Simulation summary

Q: What does r²SCAN+U+rVV10 give for Co2AgCsBr6 [C2/c]?
A: The ΔHf is -0.9 eV/atom.

Q: What does r²SCAN give for Pd12HfY3 [P4/mmm]?
A: The ΔHf is -0.9 eV/atom.

Task: estimate the r²SCAN result for AlMn8Ti3 [P3m1].
Answer: ΔHf -0.1 eV/atom

Q: What does r²SCAN give for SnIr4SrP2 [P4/mmm]?
A: The ΔHf is -0.7 eV/atom.

Q: What does r²SCAN+rVV10 give for C6H10N18O2 [P-1]?
A: The ΔHf is 0.1 eV/atom.

Task: estimate the r²SCAN result for Ag17Cu3 [P1].
Answer: ΔHf 0.1 eV/atom

Q: What does r²SCAN+rVV10 give for CH3NH3InI3 [Pm]?
A: The ΔHf is -0.4 eV/atom.

Q: What does r²SCAN give for NiGaAs [F-43m]?
A: The ΔHf is -0.3 eV/atom.